Calculated properties

formula  symmetry  theory  HSE06-calculated overall uniaxial share of spin polarisation at the valence band edge [%]  ΔE$_{valley}$ (VBM, HSE06) [meV]
Tl$_{3}$PTeSe$_{2}$  Cm  HSE06 with spin-orbit coupling  88  0.000